Simulation summary

| Crystal | Symmetry | Case | Functional | Remark | Result |
|---|---|---|---|---|---|
| WMgS4 | P2/c, No. 13 | biaxial ε_∥ = -3%, (100) plane | BLYP | - | volume 21.3 Å³ per atom |
| CuAu-I Ga0.5Al0.5As | - | - | PBEsol+D3(BJ) | doubtful: it includes the strain energy of another functional's geometry | energy relative to the R3m structure 2.34 meV/atom |
| Pt5Ta | Cmmm, No. 65 | - | PET-OMat-S (machine-learned potential) | without LO-TO splitting | highest zone-center phonon frequency 171 cm⁻¹ |
| VNbS5 | P21/m, No. 11 | - | rVV10 | - | highest zone-centre vibration of the computed cell 505.9 cm⁻¹; energy of mixing from V2S5 and Nb2S5 in the P21/m structure 15.03 meV/atom |
| RbFrSe4 | C2/m, No. 12 | - | HSE12s | doubtful: it relaxed to a cell whose proportions differ from the given one's by over 8% | theoretical band gap 0.00 eV |
| Bi2InTe2Se2Cl | Cm | - | DFT-PBEsol | - | mean electron effective mass 0.20 electron masses |
| B2Se2ClF | Amm2, No. 38 | - | DFT-PBEsol | - | hole mass (harmonic mean over directions) 0.776 m_e |
| AgInAt4 | I-4 | +1.6% biaxial strain in the (001) plane | DFT-r2SCAN | - | lowest optical phonon at the zone centre (negative if imaginary) 20.50 cm⁻¹; mean electronic relative permittivity 4.873; long-wavelength refractive index (mean over directions) 2.207 |
| antiperovskite ZnNi3C | - | biaxial ε_∥ = +0.8%, (001) plane | r2SCAN-L | - | volume 10.7 Å³ per atom |
| LaMo2Si2C | P4/mmm | - | DFT-HSE06 | - | volume 16.1 Å³ per atom |
| Cs2Ca2SbBi | P4mm, No. 99 | - | SevenNet-0 (machine-learned potential) | doubtful: it relaxed to a cell whose proportions differ from the given one's by over 8% | bulk modulus 20 GPa |
| MgPb2S3 | P-3m1, No. 164 | - | DFT-r2SCAN | - | density 6.275 g/cm³; mean distance to the nearest neighbour 2.822 Å; lattice constant a 4.022 Å; lattice constant c 10.10 Å; mean distance from the Mg site to its 6 nearest neighbours 2.701 Å |